Simulation summary

Compound & Symmetry & Theory & Formation energy [eV/atom] \\
\hline
Ca$_{2}$PtAuAl$_{4}$ intermetallic & Amm2, #38 & r²SCAN & -0.78 \\
Fe2MnGa & P4/mmm & r²SCAN & -0.11 \\